First-principles data

gaseous W(CO)5(SMe2)⁺, doublet, cation of: pentacarbonyl(dimethyl sulfide)tungsten | ωB97X-D3(BJ) | maximum C–W–S valence angle: 178 °